Compound & Space group & Method & Magnetic moment [μB per atom] \\
\hline
Er2BiTe & R-3m & AM05+U & 1.37 \\